Calculated properties

Compound & Symmetry & Functional & Volume-specific absorption cross-section σ$_{abs}$/V of a small sphere in H₂O (400–700 nm) [μm²/μm³] & Volume-specific absorption cross-section σ$_{abs}$/V of a small sphere in H₂O (700–1350 nm) [μm²/μm³] \\
\hline
IrPtZn$_6$ & #25 & r²SCAN & 18 & 4.3 \\
BaNiSi & #129 & r2SCAN+rVV10 & 31 & 9.5 \\